Simulation summary

MS-PBEl predicts that Pt5Ge [C2/m] (remark: doubtful: it includes the strain energy of another functional's geometry) has a formation energy from the elements of -0.2 eV atom⁻¹. When NpBr3 (P63/m) is measured, the formation enthalpy is -725 kJ/mol, or -1.88 eV/atom (hexagonal, 298 K). r²SCAN predicts that NpBr3 [P63/m] has a formation energy from the elements of -2.1 eV atom⁻¹. HSE06 gives Ca3MgZn2N2As2 [Pm] (remark: doubtful: it includes the strain energy of another functional's geometry) a formation energy from the elements of -0.8 eV atom⁻¹. HSE06 predicts that MgGaAlSe2TeS [P1] (P1 order with 50% unlike pairs) has a formation energy from the elements of -1.0 eV atom⁻¹. r²SCAN gives Tl4HClBr2 [P2/m] a formation energy from the elements of -0.7 eV atom⁻¹. RPA@r2SCAN gives Nb2CoIrSi2 [P-4m2] a formation energy from the elements of -0.6 eV atom⁻¹. SevenNet-0 (machine-learned potential) predicts that Rh3Co4Ti [Pmm2] has a formation energy from the elements of -0.1 eV atom⁻¹. MS0 gives Nb2MoReTe8 [P3m1] (remark: doubtful: it includes the strain energy of another functional's geometry) a formation energy from the elements of -0.2 eV atom⁻¹. Measurements on TaC (phase not stated) find a formation enthalpy of -144.1 kJ/mol, or -0.7467 eV/atom (single crystal, 298.15 K, extrapolated to x = 1 from TaC_x data, oxygen bomb calorimetry). PBEsol predicts that tantalum(IV) carbide [P-62m] has a formation energy from the elements of -0.1 eV atom⁻¹. PBEsol predicts that AcAgSO6 [P312] has a formation energy from the elements of -1.4 eV atom⁻¹. LDA predicts that Hf2ZrGeO8 [I-42m] (remark: doubtful: it includes the strain energy of another functional's geometry) has a formation energy from the elements of -3.4 eV atom⁻¹. SevenNet-0+D3(BJ) (machine-learned potential) predicts that PdSe2Br6 [P-1] (remark: doubtful: it relaxed to a cell whose proportions differ from the given one's by over 8%) has a formation energy from the elements of -0.4 eV atom⁻¹.